{"compound": "SiHF3_ads on molybdenum (111)", "method": "detailed balance with unit sticking on optB88-vdW//rev-vdW-DF2", "remark": "the same calculation in rev-vdW-DF2 missed its lab check on binding energies; some starts fell apart, so it may be short-lived", "log10(k_des/s⁻¹) at 200 °C": 11.6, "log10(k_des/s⁻¹) at 300 °C": 12.1, "log10(k_des/s⁻¹) at 400 °C": 12.5}
{"compound": "cyclo[C(CH(CH3)2)CH2CH2C(CH3)CHCH] adsorbed on Ru(10-11)", "method": "detailed balance with unit sticking on r2SCAN+rVV10//rev-vdW-DF2", "remark": "the same calculation in rev-vdW-DF2 missed its lab check on binding energies; some starts fell apart, so it may be short-lived", "log10(k_des/s⁻¹) at 200 °C": -18.1, "log10(k_des/s⁻¹) at 300 °C": -11.6, "log10(k_des/s⁻¹) at 400 °C": -7.0}